DFT results

We ran LDA on anatase-type TiO2 with Te occupying 3 of the Ti sites in 8 formula units (single quasi-random supercell, zero stress) (remark: the same calculation in r2SCAN+rVV10 missed its lab check; the anatase cell is partly reconstructed; these methods wrongly put other TiO2 phases below rutile) and found that its energy relative to the rutile phase is -17.1 meV per formula unit.
We ran PBE0-D3(BJ) on r²SCAN+rVV10 geometries on the reaction Si-CH3 + HF → Si-F + CH4 of one molecule with one Si-CH3 bond in OSG network (SiCOH) of composition Si22C22O33H66 with as many CH3 groups as silicon atoms (single typical site: bond length 1.84 Å, Si under attack with 3 O and 1 C neighbors, departing C with 3 H and 1 Si neighbors and angles to the bond of 109°, 111° and 113°) (remark: not checked against measurements; the glass is a bond-switching model) and found that its energy of the molecule beside the bond before it reacts (relative to the free gas and the empty glass) is -0.37 eV.